Computed values

Formula	Space group	Case	Theory	Remark	Result
an isolated pair of neutral K and Ta atoms	-	lowest electronic state found, the interaction energy over the bare nuclei's repulsion	scalar-relativistic r2SCAN	not checked against measurements; lacks spin-orbit coupling, which matters here	screening function φ(2.8 Å) -9.3e-05
a-GaZnO (Ga:Zn = 1:2)	-	O atom (bonded to 1 Ga and 3 Zn; 2.76 Å from the defect) at an O vacancy holding one H (charge -1; as H on metal; the missing O was bonded to 1 Ga and 3 Zn; nearest metals Zn at 1.5 Å, Zn at 1.6 Å, Zn at 1.8 Å, Zn at 2.0 Å and Zn at 3.3 Å)	HSE06 on r2SCAN geometries	such values missed their lab check; a learned potential made the glass; metals trap two of the electrons, and in HSE06 such forms are almost never as stable as charge +1	¹⁷O quadrupole coupling constant (C_Q) -2.07 MHz
polar orthorhombic (Pca21) Hf0.5Zr0.5O2 with Al on 3.12% of the cation sites, Sc on 3.12% of the cation sites and compensating vacancies on 1.56% of the O sites	-	stress-free, one quasi-random Hf15Zr15AlScO63 cell, single domain, axis 1 the long one and 3 along the polarization as counted from fluorite	HSE06 hybrid DFT	not checked against measurements	elastic stiffness constant C11 316 GPa; elastic stiffness constant C22 397 GPa; elastic stiffness constant C33 398 GPa; elastic stiffness constant C23 128 GPa; elastic stiffness constant C13 88 GPa; elastic stiffness constant C12 122 GPa
F on O's site in a stack of amorphous HfO2 and amorphous SiO2 between TiN(001) electrodes with 1.7 more O per nm²	-	z = 2.1 Å from the electrode's outer plane, interface 2 (with amorphous SiO2), 1 Si + 1 Ti coordination, 8.6×10¹³ cm⁻²	DFT (PBEsol)	one site in one model; only its sign was checked against measurements	change in electron barrier height, ΔΦB,n (positive = higher EWF) -0.21 eV
8-formula-unit BaTiO3 perovskite supercell with 4 Hf substituted for Ti	-	one SQS realization, cell and ions fully relaxed at 0 GPa, Cc, axes apc ≤ bpc ≤ cpc	PBEsol on r2SCAN+rVV10 geometries	this method missed its lab check	optical relative permittivity parallel to a 5.27; high-frequency relative permittivity ε∞ in the b direction 5.24; electronic (ion-clamped) permittivity along c 5.24
atomic N adsorbed on Si-terminated CoSi2(111) precovered with 16.1 Si per nm²	-	slab cell with a surface area of 1.12 nm²	rev-vdW-DF2	this method missed its lab check on clean surfaces; the surface itself rearranges	formation energy w.r.t. NH3(g) + H2(g) 0.97 eV; ΔΔE_ads vs. clean surface (positive = weaker binding) -0.26 eV
polar orthorhombic (Pca21) Hf0.5Zr0.5O2 with Ga on 6.25% of the cation sites and compensating vacancies on 1.56% of the O sites	-	stress-free, one quasi-random Hf15Zr15Ga2O63 cell	HSE06 hybrid DFT	-	mean static relative permittivity at constant strain 24.3; ε11^S (static, a = long axis) 19.8; b-axis static k value at fixed strain 25.3; εcc(0) at fixed strain, c being the polar axis 27.8
GaAs	F-43m	ordered alloy with C on 1 of 8 As sites, neutral Ga8As7C cell of symmetry F-43m, in tension along [111], other stresses relaxed	HSE06 on r2SCAN geometries	on a coarse k-mesh that may miss the band edges	energy gap Eg at the strain where the r2SCAN stress is largest (top of the filled states to bottom of the empty states, vanishing if the solute adds free electrons or holes) 0.00 eV
amorphous InGaZnO4 (a-InGaZnO4)	-	O atom (bonded to 3 In and 1 Zn; 3.40 Å from the defect) at interstitial H (charge -1; as a hydroxyl; nearest metals In at 2.5 Å, Ga at 2.6 Å, Ga at 2.7 Å, In at 2.8 Å and Ga at 2.9 Å)	HSE06 on r2SCAN geometries	such values missed their lab check; a learned potential made the glass; metals trap two of the electrons, and in HSE06 such forms are almost never as stable as charge +1	¹⁷O quadrupole coupling constant (C_Q) 3.16 MHz
gas-phase dissociative electron attachment e⁻ + 4-MeOC6H4NH2 → C6H6N (SMILES Nc1cc[c]cc1) + OCH3⁻	-	parent molecule: 4-methoxyaniline	B2GP-PLYP-D3(BJ)//ωB97X-D3(BJ)	not checked against measurements	thermochemical onset at 0 K 2.80 eV
a free-standing (100) film of 6 cation layers cut from polar orthorhombic (Pca21) HfO2	-	polar axis c, with 1 × (O added as a peroxide) on each face per 25 Å² cell	r2SCAN+rVV10	not checked against measurements	layer-averaged bond length for cation layer 1 (layer 1 outermost, both faces averaged) 2.096 Å; layer-averaged bond length for cation layer 2 (layer 1 outermost, both faces averaged) 2.117 Å; layer-averaged bond length for cation layer 3 (layer 1 outermost, both faces averaged) 2.123 Å
Cu (copper)	Fm-3m, no. 225	N adatom on the (111) surface, N adsorbed at a mid-terrace hcp site, coordinated to 3 terrace Cu atoms, on unreconstructed stepped (557) with 12.4 Å terraces and close-packed, square-microfacet A steps, one N every 7.6 Å along the step direction	r2SCAN+rVV10 on rescaled PBEsol geometries	not checked against measurements	relative energy ΔE with respect to the most favorable terrace site 0.11 eV
RhO(CH2CHCHCH2)* → RhO* + CH2CHCHCH2* on Rh(111)	-	-	harmonic transition-state theory on optB88-vdW//rev-vdW-DF2	the same calculation in rev-vdW-DF2 missed its lab check on barriers; close to its periodic image, so may depend on the cell's size	log10 of the forward rate constant in s⁻¹ at 200 °C 6.7; log10 of the forward rate constant in s⁻¹ at 300 °C 7.7; log10 of the forward rate constant in s⁻¹ at 400 °C 8.4; log10 of the reverse reaction rate per site in s⁻¹ at unit coverages and 300 °C 10.1
amorphous In-Ga-Zn oxide (In:Ga:Zn = 1:3:2)	-	O atom (bonded to 1 Ga and 2 Zn; 3.24 Å from the defect) at an O vacancy (charge 0; the missing O was bonded to 1 In, 1 Ga and 1 Zn; nearest metals Zn at 1.5 Å, Ga at 1.6 Å, In at 2.5 Å, Ga at 3.1 Å and Ga at 3.1 Å)	HSE06 on r2SCAN geometries	such values missed their lab check; a learned potential made the glass; the sign means little, as η is near 1	¹⁷O quadrupole coupling constant (C_Q) -3.75 MHz
gaseous FeBr(CO)	-	name: bromo(carbonyl)iron	ωB97X-D3(BJ)	-	Fe partial atomic charge (Hirshfeld) 0.34 e; Br partial atomic charge (Hirshfeld) -0.32 e; Hirshfeld fragment charge of CO -0.02 e; Hirshfeld spin density on Fe 3.12; Hirshfeld spin density on Br 0.02; Hirshfeld spin population on the carbonyl ligand -0.14
amorphous Si2N2O surface terminated with 1.7 NH2, 3.4 OH and 3.4 NH groups per nm²	-	reaction N-H* + HfCp(NMe2)3 → N-Hf(C5H5)(NMe2)2* + HNMe2 (HfCp(NMe2)3 = (cyclopentadienyl)tris(dimethylamido)hafnium), in-plane cell area 1.18 nm²	HSE06-D3(BJ)//r2SCAN+rVV10	r2SCAN+rVV10 missed its lab check on barriers; a lower path may exist; its edge-sharing tetrahedra may be unusually reactive; one patch of a glass that a learned potential made; the slab has a lower form	Ea from the adsorbed state 0.65 eV; transition-state energy referenced to the reactants at infinite separation -0.41 eV
β-Si3N4	P63/m	Cd on Si's site, net spin 2 μB at charge 0 and 1 μB at charge -1	HISS	the spin is unsure	configuration coordinate displacement ΔQ for the 0/-1 transition 1.49 amu^½ Å; maximum ionic displacement between the 0 and -1 charge states 0.10 Å
pair of neutral Cr and Ag atoms in vacuum	-	μ < 0 if Ag is δ−, lowest-energy electronic solution found	scalar-relativistic r2SCAN	-	dipole moment μ at an interatomic distance of 0.25 Å -0.43 D; dipole moment μ at an interatomic distance of 0.3 Å 1.03 D; dipole moment μ at an interatomic distance of 0.35 Å 1.54 D; dipole moment μ at an interatomic distance of 0.4 Å 1.47 D; dipole moment μ at an interatomic distance of 0.45 Å 1.64 D; dipole moment μ at an interatomic distance of 0.5 Å 1.99 D
the aqueous half-reaction [RuO2F(OH)(H2O)] + H2O + 2 e⁻ ⇌ [RuF(OH)5]²⁻	-	-	LC-ωPBE-D3(BJ)/SMD//B3LYP-D4 with no outer waters and a literature proton hydration energy	the same calculation in ωB97M-V/SMD missed its lab check; the method's mean absolute error on like measurements is 0.44 V; a species may have a lower form	standard half-cell reduction potential versus SHE 0.75 V
bare AlN(10-10)	-	Br atom (bonded to H, and to Al of the surface) of intact adsorbed HBr, coverage 1.08 per nm²	r2SCAN ΔSCF on r2SCAN+rVV10 geometries	not checked against measurements; at best metastable, as a reacted form is lower	Br 3d5/2 core-level shift with respect to H-bound Br in gaseous HBr -0.53 eV; initial-state contribution to the Br 3d5/2 core-level shift relative to Br bonded to H in gas-phase HBr 1.55 eV; final-state effect on the Br 3d5/2 core-electron binding energy shift from Br bonded to H in gaseous HBr -2.08 eV
non-crystalline RuO2 skin on Ru(0001) carrying 3.8 OH groups per nm² (native oxide of ruthenium, modelled)	-	reaction O-H* + SiMe2(NMe2)2 → O-SiMe2(NMe2)* + HNMe2 (SiMe2(NMe2)2 = bis(dimethylamino)dimethylsilane), in-plane cell area 1.57 nm²	rev-vdW-DF2//r2SCAN+rVV10	r2SCAN+rVV10 missed its lab check on barriers; a higher saddle may lie on the way; its electronic state is in doubt; one patch of a glass that a learned potential made	transition-state energy referenced to the reactants at infinite separation -0.72 eV
Mo3Si	Pm-3n	free-standing 0.67 nm thick (100) film, 5 atomic layers, both faces Mo/Si-terminated, 300 K, current along the more conductive in-plane <100> axis	PBEsol on rescaled r2SCAN geometries	not checked against measurements	width-normalized ballistic conductance 8.38 G₀/nm; area-normalized ballistic conductance 0.971 ×10¹⁵ S/m²; specific ballistic conductance (G/A) divided by its bulk value 1.20; (σ/τ)/(σ/τ)_bulk at equal constant τ 0.959
Ta at the Mo(110)/TaN(0001) coincidence interface with N-terminated WC-type TaN	-	one solute atom per 1.05 nm², with TaN strained 1.4% and -0.7% to fit a 15:14 surface-cell match at 0.4° rotation	r2SCAN meta-GGA	this method missed its lab check; an idealized interface, with no sites tried inside the TaN; the fracture surfaces are metastable	Rice-Wang embrittlement energy per solute atom, signed negative for embrittlers and positive for cohesion enhancers, solute ending up on the TaN fracture surface -1.27 eV; change in ideal work of separation per unit area on solute segregation, solute remaining on the TaN surface -0.19 J m-2
reaction Ru(acac)2(CO)2(g) + 8/3 SiH2I2(g) → RuSi(s) + SiI4(g) + 2 CH3CHO(g) + 4/3 CH3CCH(g) + 2/3 SiI2(g) + 4 CO(g) + 3 H2(g)	-	acac: acetylacetonate	r2SCAN+rVV10//rev-vdW-DF2	this method missed its lab check, putting depositions too far uphill	ΔEel for the reaction 8.51 eV; ΔrG at 200 °C, pi = 1 bar for every gas 1.85 eV; ΔrG at 300 °C, pi = 1 bar for every gas 0.62 eV; ΔrG at 400 °C, pi = 1 bar for every gas -0.60 eV